When Mg2CdMoO6 (R3) is calculated with r2SCAN meta-GGA, the magnetic moment per atom is 0.00 Bohr magnetons per atom.
When NaBe2AlO4 (P-3m1) is calculated with r2SCAN meta-GGA, the magnetic moment per atom is 0.00 Bohr magnetons per atom.
We ran r2SCAN meta-GGA on UNiC₂ (P4/nmm) and found that its magnetic moment per atom is 0.46 Bohr magnetons per atom.
We ran HSE06 hybrid DFT on NiCrF₆ (I4/m) and found that its magnetic moment per atom is 0.50 Bohr magnetons per atom.
When Be₃Al₄O₉ (Cm) is calculated with DFT (PBE), the magnetic moment per atom is 0.00 Bohr magnetons per atom.
We ran r2SCAN meta-GGA on Na₄SiSe₄ (I4̄2m) and found that its magnetic moment per atom is 0.00 Bohr magnetons per atom.
When Tl₂CdF₄ (C2/m) is calculated with r2SCAN meta-GGA, the magnetic moment per atom is 0.00 Bohr magnetons per atom.
We ran DFT (PBE) on rock-salt silicon carbide (Fm3̄m) and found that its magnetic moment per atom is 0.00 Bohr magnetons per atom.